## Al<sub>4</sub>Ca in I4/mmm
RPBE + Boltzmann transport results
remark: the same calculation in r2SCAN missed its lab check
phonon-limited electrical resistivity along a at 373 K: 24.9 μΩ·cm
phonon-limited electrical resistivity along c at 373 K: 67.9 μΩ·cm
directionally averaged electron-phonon resistivity at 373 K: 31.6 μΩ·cm